DFT results

Cu2CdGeSe3Te in Cm, monoclinic / PET-OMat-S (machine-learned potential) / enthalpy of formation: -0.3 eV/atom
LiNb3O8 in Cm, monoclinic / r2SCAN / enthalpy of formation: -2.8 eV/atom
MoCd4 in Im-3m, cubic / r2SCAN / enthalpy of formation: 0.6 eV/atom
GeSSe in P2_1/m, monoclinic / LDA (remark: doubtful: it includes the strain energy of another functional's geometry) / enthalpy of formation: -0.2 eV/atom
ordered Mg0.5Zn0.5BeSe0.5S1.5 in Cm, monoclinic / PBEsol / enthalpy of formation: -1.0 eV/atom
LaPd4Zn2 in I4/mmm, tetragonal / PBEsol / enthalpy of formation: -0.6 eV/atom
ZrMn2B4 in Imm2 / WC (remark: doubtful: it includes the strain energy of another functional's geometry) / enthalpy of formation: -0.4 eV/atom
ordered TlOCl0.5I0.5 in Pmm2, orthorhombic / HSE06+D3(BJ) / enthalpy of formation: -0.7 eV/atom
Sn3Si2 in I41/amd / optB88-vdW / enthalpy of formation: 0.2 eV/atom
Ga2GeS in I-42d, tetragonal / PBEsol / enthalpy of formation: -0.3 eV/atom
Ag3Te2 in P4mm, tetragonal / AM05 / enthalpy of formation: 0.0 eV/atom
TaRuRhGa in F-43m, cubic / PET-OMat-S (machine-learned potential) / enthalpy of formation: -0.5 eV/atom
Na2ZnPbSeS3 in Cm, monoclinic / MS-B86bl (remark: doubtful: it includes the strain energy of another functional's geometry) / enthalpy of formation: -0.6 eV/atom
TiZn2Al in P4/mmm / OFR2 / enthalpy of formation: -0.3 eV/atom
ordered Sc0.25Ga0.25Al0.5N in Cmmm, orthorhombic / TM / enthalpy of formation: -1.1 eV/atom
Hg3S2Se in R3m, rhombohedral / r2SCAN / enthalpy of formation: -0.2 eV/atom
SnGe2Si6C in Cm / PBEsol / enthalpy of formation: 0.2 eV/atom
Yb2BiTe in R-3m, rhombohedral / HSE06 / enthalpy of formation: -1.2 eV/atom
AgZrZn2 in Amm2 / HSE06 (remark: doubtful: it includes the strain energy of another functional's geometry) / enthalpy of formation: -0.1 eV/atom
ordered InSb0.5P0.5 in Cm, monoclinic / PBEsol / enthalpy of formation: -0.1 eV/atom
CaAu2As2 in I4/mmm, tetragonal / r2SCAN / enthalpy of formation: -0.4 eV/atom
Lu3TeS2 in P-3m1, trigonal / HSE06 / enthalpy of formation: -1.7 eV/atom
Cs2MgPbSe4 in I-42m / PET-OMAD-S (machine-learned potential) / enthalpy of formation: -0.9 eV/atom
awaruite (Ni3Fe) / RPA@PBEsol (remark: doubtful: it includes the strain energy of another functional's geometry) / enthalpy of formation: -0.1 eV/atom
Rb2SiSe3 in P-1 / PBEsol / enthalpy of formation: -1.0 eV/atom
CaPd5Si in P4/mmm, tetragonal / optB88-vdW (remark: doubtful: it includes the strain energy of another functional's geometry) / enthalpy of formation: -0.6 eV/atom
SrTaNO2 in P4mm, tetragonal / SCAN / enthalpy of formation: -2.7 eV/atom
ordered In0.8Al0.2P0.2Sb0.8 in I-4m2, tetragonal / LDA (remark: doubtful: it includes the strain energy of another functional's geometry) / enthalpy of formation: -0.1 eV/atom
ordered Ta1.5Nb0.5TiC3 in P3m1, trigonal / LDA / enthalpy of formation: -0.8 eV/atom
LuSc2S4 in C2/m, monoclinic / WC (remark: doubtful: it includes the strain energy of another functional's geometry) / enthalpy of formation: -2.2 eV/atom
WRu3 in Pmm2, orthorhombic / MACE-MPA-0 (machine-learned potential) / enthalpy of formation: 0.0 eV/atom
SrGdAu2Ga2 in P-3m1, trigonal / PBEsol / enthalpy of formation: -0.8 eV/atom